{"formula": "thermal ALD of PtSi on Si-terminated PtSi(011) (axes b < a < c) from Pt(CH3)2(cod), then SiH3Cl", "case": "doses: 10 Pa for 2 s then 100 Pa for 10 s, with 5 s purges, cod: 1,5-cyclooctadiene", "xc": "a mean-field microkinetic model on r2SCAN+rVV10//rev-vdW-DF2 (worse than guessing on published processes)", "remark": "this model missed its lab check; growth from the precursor alone may be false; the model has no sink for the precursor's carbon, so any that stays limits growth; some by-products' volatility is assumed; saturation is unsure, as dense layers rebuild the surface; no growth of PtSi, with solid SiC favoured; that may be false, as this functional puts deposition too far uphill", "net growth per cycle of platinum at a deposition temperature of 300 °C [atoms/nm²]": 0.00, "net growth per cycle of silicon at a deposition temperature of 300 °C [atoms/nm²]": 0.00, "net growth per cycle of platinum at a deposition temperature of 400 °C [atoms/nm²]": 0.00, "net growth per cycle of silicon at a deposition temperature of 400 °C [atoms/nm²]": 0.00}